Calculated properties

| formula | symmetry | system | functional | remark | result |
|---|---|---|---|---|---|
| AlN(101̄0) surface passivated with one fluorine atom on every top-layer aluminum and one hydrogen atom on every top-layer nitrogen | - | etch step *Al + *NH + HF(g) + H2O(g) → *Al-F + *NH-H + H2O(g) (HF splitting its H-F bond over Al and NH, with H2O as the proton's relay), simulation box with 0.93 nm² in-plane area | r2SCAN+rVV10 | the saddle covers only a later part of the step | Al-F distance at the transition state (a bond that the reaction forms) 1.85 Å; O-H distance at the transition state (a bond that the reaction forms) 0.97 Å; N-H distance at the transition state (a bond that the reaction forms) 1.20 Å; fluorine–hydrogen separation in the transition state for the bond that breaks 2.70 Å; oxygen–hydrogen separation in the transition state for the bond that breaks 1.38 Å; lower limit of the transition-state imaginary vibrational frequency 274 cm⁻¹ |
| paratellurite (TeO₂) | - | Pd interstitial (Pdᵢ) | r2SCAN | - | Q_Bader(Pd), q = +4 1.26 e; Q_Bader(Pd), q = +3 1.13 e; Q_Bader(Pd), q = +2 0.77 e; Q_Bader(Pd), q = +1 0.54 e; Q_Bader(Pd), q = 0 0.24 e |
| gas-phase ReF₆ + AlH₃ ligand-exchange product complex before dissociation into ReHF₅ and AlH₂F | - | S = 1/2 | r2SCAN-D4//ωB97X-D3(BJ) | not checked against measurements; strong spin-orbit coupling is left out | enthalpy at 298 K with respect to the infinitely separated reactants -199.8 kJ/mol |
| the gas-phase ion-pair formation e⁻ + Sn(NMe2)3 → Sn(NMe2)2⁻ + NMe2⁺ (rearranged) + e⁻ | - | - | B2GP-PLYP-D3(BJ)//ωB97X-D3(BJ) | not checked against measurements | minimum energy thermochemically required for the reaction at 0 K 6.12 eV |
| OH-terminated α-cristobalite SiO₂(101) bearing 4.9 single Si–OH groups per square nanometer | - | C atom (in a molecule with no bond to the surface; bonded to N and 3 C; one of 2 alike) of intact adsorbed W(NtBu)2(NMe2)2, adsorbed at an areal density of 0.61/nm² | HSE06 ΔSCF on r2SCAN+rVV10 geometries | not checked against measurements | core-level C 1s binding-energy shift (relative to C bonded to N and 3 C in gaseous W(NtBu)2(NMe2)2) 0.29 eV |
| bare, unpassivated (110) In₀.₅Ga₀.₅As | - | Si atom (in Cl5Si2; bonded to 3 Cl and Si) of reacted Si2Cl6 (split into Cl5Si2 (on As) and Cl (on Ga)), adsorbed at an areal density of 0.69/nm² | HSE06 ΔSCF on r2SCAN+rVV10 geometries | not checked against measurements; the alloy is an ordered stand-in; other products may be lower | Si 2p3/2 core-level shift with respect to Si bound to 3 Cl and another Si in gaseous Si₂Cl₆ -1.36 eV |
| monoclinic HfO₂ | - | Sn at the Hf position adjacent to W at the Hf position (Sn_Hf–W_Hf), charge -1, spin 1/2, about C1 symmetry, nucleus: Hf with 7 O at 2.05 to 2.24 Å, 3.4 Å from the atom with the most spin | PBEsol on HSE06 geometries | this charge is never the stable one; may be spin-contaminated | integrated spin magnetization in the atom's Voronoi volume 0.006 electrons |
| thermal ALD of Ni2Al3 on Al-terminated Ni2Al3(10-11) from Ni(iPr-dad)2, then AlH3(N(CH3)3) | - | doses: 10 Pa for 2 s then 100 Pa for 10 s, with 5 s purges, iPr-dad: 1,4-diisopropyl-1,4-diazabutadiene | a mean-field microkinetic model on rev-vdW-DF2 (worse than guessing on published processes) | this model missed its lab check; the precursor already loosens a ligand as it lands; the model has no sink for the precursor's carbon, so any that stays limits growth; the cycles deposit an excess of the co-reactant's metal, with solid AlN favoured; the co-reactant alone keeps depositing its own metal | net growth per cycle of aluminum at a deposition temperature of 100 °C 5700 atoms/nm²; net growth per cycle of nickel at a deposition temperature of 100 °C 0.00 atoms/nm²; net growth per cycle of aluminum at a deposition temperature of 200 °C 170000 atoms/nm²; net growth per cycle of nickel at a deposition temperature of 200 °C 0.0059 atoms/nm²; net growth per cycle of aluminum at a deposition temperature of 300 °C 960000 atoms/nm²; net growth per cycle of nickel at a deposition temperature of 300 °C 0.00 atoms/nm² |
| amorphous multicomponent oxide with In, Ga and Zn cations in a mole ratio of 4:2:3 | - | Zn atom (bonded to 4 O; to 5 O without the defect; 2.27 Å from the defect) at an O vacancy holding one H (charge -1; as H on metal; the missing O was bonded to 2 In and 2 Zn; nearest metals In at 1.7 Å, In at 2.1 Å, Zn at 2.3 Å, Zn at 2.3 Å and In at 3.2 Å) | HSE06 on r2SCAN geometries | such values missed their lab check; a learned potential made the glass; metals trap two of the electrons, and in HSE06 such forms are almost never as stable as charge +1 | ⁶⁷Zn quadrupolar coupling constant C_Q 18.8 MHz |
| amorphous In-Ga-Zn oxide (In:Ga:Zn = 5:1:6) | - | O atom (neighbours Zn at 2.05 Å (which has 4 O), In at 2.15 Å (6 O), In at 2.20 Å (5 O), In at 2.31 Å (5 O); 3.27 Å from the defect) at an O vacancy holding one H (charge 0; as H on metal; the missing O was bonded to 1 In, 1 Ga and 2 Zn; nearest metals Ga at 1.6 Å, In at 2.0 Å, Zn at 2.6 Å, Zn at 2.7 Å and Zn at 2.7 Å) | r2SCAN | a learned potential made the glass; it may ionize in a larger cell; this form is never the stable one in HSE06 | local s spin magnetization inside the PAW sphere 0.006 electrons; p-orbital spin population in the atom's PAW sphere 0.050 electrons |
| interstitial H near the GeO₂/Ge(001) interface | - | 5.0 Å from interface 1 in a-GeO₂, bonded to 1 O for q = +1 and to 1 O for q = -1 | r2SCAN | one site in one model; a metastable level in HSE06; the H stays a proton, with its electrons on the stack's own atoms; not converged with the cell's size; its depth differs with its charge; the same calculation in HSE06 missed its lab check | thermodynamic charge-state transition energy (+1/0) from the top of the germanium valence band 0.15 eV |
| oxidative addition reaction IrCl(CO)₃ + HI → IrHClI(CO)₃ in the gas phase | - | - | transition-state theory with Eckart tunneling on CCSD(T)//ωB97X-D3(BJ) | the same calculation in ωB97M-V missed its lab check on rates; may be far slower at low pressure; its basis overbinds saddles with such heavy atoms, so the barrier is probably too low | log10 of the high-pressure-limit rate constant (cm³ molecule⁻¹ s⁻¹) at 100 °C -17.2; log10 of the high-pressure-limit rate constant (cm³ molecule⁻¹ s⁻¹) at 200 °C -16.5; log10 of the high-pressure-limit rate constant (cm³ molecule⁻¹ s⁻¹) at 300 °C -16.0; log10 of the high-pressure-limit rate constant (cm³ molecule⁻¹ s⁻¹) at 400 °C -15.7 |
| As dangling bond (backed by two Ga and one In) with Se in place of the As near the interface of Al2O3 on In0.5Ga0.5As(110) | - | 0.6 Å below interface 1 on the In₀.₅Ga₀.₅As side, top Al₂O₃/In₀.₅Ga₀.₅As(110) interface | HISS | one site in one model; the defect moves or rebonds away from this site; not checked against measurements | passivation reaction energy (negative if exothermic) exchanging atoms with trigonal Se and grey As (Fermi level at mid-gap of In0.5Ga0.5As) -0.74 eV |
| diamond cubic Si | Fd-3m | Se on Si's site next to interstitial F, in its lowest form at each charge | HSE06 | it may have changed its form | formation energy relative to the unstrained crystal at -2% biaxial strain in the (001) plane, most stable orientation, defect charge +1, Fermi energy at the valence band edge 296 meV; formation energy relative to the unstrained crystal at +2% biaxial strain in the (001) plane, most stable orientation, defect charge +1, Fermi energy at the valence band edge -131 meV; strain-induced shift in formation energy for the lowest-energy defect orientation, uniaxial stress along [110], +1% strain, q = +1, E_F = E_VBM -96 meV |
| TiAlN2 | I41/amd | S migration by the interstitial mechanism, at rest S takes a site of N and pushes that atom out, in the fastest direction, within the (001) plane | r2SCAN+rVV10 + harmonic transition-state theory on rescaled r2SCAN geometries and vibrations | not checked against measurements; the small cell strains the interstitial, raising its energy; the small cell strains the saddle, raising its energy; one saddle of the network is mostly a move of host atoms, with an assumed prefactor; a lower path may have been missed; most of the impurity would be trapped at vacancies, so a measured diffusivity would be lower | log10 of the diffusion coefficient in m²/s at 100 °C -55.5; log10 of the diffusion coefficient in m²/s at 400 °C -33.9; log10 of the diffusion coefficient in m²/s at 800 °C -23.8; activation energy for diffusion from the Arrhenius slope at 400 °C 3.60 eV; log10 of the diffusion pre-exponential factor D_0 (m²/s) at 400 °C -7.0 |
| gaseous MgMe2 | - | name: dimethylmagnesium | binary-encounter-Bethe (BEB) theory on G0W0 levels//ωB97X-D3(BJ) | not checked against measurements | electron energy at the ionization cross section maximum 62 eV |
| reaction AlH2(hfac)* → AlH(hfac)* + H* on Cu(111) | - | hfac: hexafluoroacetylacetonate | optB88-vdW//rev-vdW-DF2 | this method puts whole depositions too far uphill; a bond is so stretched that an adsorbate may be little more than its pieces | ΔE_r (each adsorbed species calculated separately) -0.28 eV |
| the reaction Ti(CH3CH(CH3)O)4* → Ti(CH3CH(CH3)O)3* + CH3CH(CH3)O* on Si-terminated C54-TiSi2(111) precovered with 3.3 N(CH3)2 per nm² | - | 1.82 nm² cell | RPBE//rev-vdW-DF2 | only an estimate, as no saddle converged; the reactant is unbound in this method, so this means little | E_a from the adsorbed reactant 2.57 eV |
| GeCl₄ + (CH₃)₃CNH₂ → GeCl₃NHC(CH₃)₃ + HCl (gas-phase protonolysis) | - | - | PW6B95-D3(BJ)//ωB97X-D3(BJ) | the same calculation in ωB97M-V missed its lab check on activation energies | enthalpic barrier at 298 K from infinitely separated reactants along the singlet reaction path 43.8 kJ/mol |
| gas-phase abstraction TiCpCl3 + SiCl3 → TiCpCl2 + SiCl4 | - | - | PBE0-D3(BJ)//ωB97X-D3(BJ) | the same calculation in ωB97M-V missed its lab check on transition metals' reaction enthalpies | enthalpy of reaction at 298 K -104.6 kJ/mol |
| SiO₂/strained-Si₀.₇₅Ge₀.₂₅(001) (in-plane lattice constant of Si) | - | Si atom (bonded to 3 O at 1.63 to 1.65 Å and 1 Si at 2.52 Å; 1.3 Å from the defect's centre; 4.7 Å into the amorphous SiO2 from the interface) at an O vacancy (charge 0; 5.6 Å into the amorphous SiO2 from the interface) in a stack | r2SCAN ΔSCF on HSE06 geometries | atoms' shifts narrowly missed their lab check; one small model of the interface; the alloy is an ordered stand-in; the frozen core made Si's shifts 12% too large in test molecules | ΔE_B(Si 2p) relative to the same atom in the defect-free system -0.66 eV |
| zinc-blende GaAs | F-43m | Be on Ga's site next to Sn on Ga's site, charge 0, Cs symmetry, local vibrational mode: the 3rd highest of 3 | PBEsol at r2SCAN's lattice | - | harmonic mode frequency ω (64-site supercell, Brillouin zone sampled at one point) 452 cm⁻¹ |
| h-BN | - | B-on-N antisite adjacent to C at the N position (B_N–C_N), in the 0 charge state with spin 1/2, roughly C1 point symmetry, at the measured lattice | PBEsol on HSE06 geometries | - | total spin-up minus spin-down population of the B atoms 0.76 electrons; total spin-up minus spin-down population of the C atoms 0.08 electrons; total spin-up minus spin-down population of the N atoms 0.17 electrons |
| AlH(CH₃)I* → AlH(CH₃)* + I* on θ-CuAl₂(101) (Al/Cu-terminated) | - | - | optB88-vdW//rev-vdW-DF2 | this method puts whole depositions too far uphill | ΔE_r (each adsorbed species calculated separately) -0.07 eV |